Computed values

acetic acid adsorbed on bare Ta(110) (coverage 0.81 per nm², intact) was studied in r²SCAN+rVV10 (remark: at best metastable, as a reacted form is lower in r2SCAN+rVV10), where its minimum O-Ta distance between adsorbate O and surface Ta equals 2.13 angstrom, its minimum C-Ta distance between adsorbate C and surface Ta equals 2.24 angstrom, its largest C-O bond length change upon adsorption equals 0.222 angstrom, its largest C-H bond length change upon adsorption equals 0.008 angstrom and its largest O-H bond length change upon adsorption equals 0.003 angstrom.
Within vdW-DF2, MeSO3H adsorbed on bare θ-TaN(0001), ending in Ta (coverage 1.12 per nm², intact) (remark: the surface is metastable, as it has a lower form; at best metastable, as a reacted form is lower in r2SCAN+rVV10) is found to have a minimum O-Ta distance between adsorbate O and surface Ta of 2.22 angstrom.